First-principles data

monoclinic HfO2 (space group P21/c), N on O's site next to interstitial Cu by HSE (remark: the host may rearrange around N_O–Cu_i(-2); shallow levels aren't counted) -> most negative stable charge state -2 e